Calculated properties

crystal  space group  theory  remark  E_mix (ref. InBi2 and InSb2, both P6/mmm) [meV per atom]
InBiSb  #194  PET-OMat-S (machine-learned potential)  doubtful: the cell and its end members may not have kept one structure  2.851
In2BiSb3  #187  r2SCAN  doubtful: the cell and its end members may not have kept one structure  2.028
In2Bi3Sb  #187  PBEsol  doubtful: the cell and its end members may not have kept one structure  3.077